Computed values

Calculations on the (110) surface of Be2SiS4 (I-4) with r²SCAN yield a surface energy γ of 0.8 J m⁻².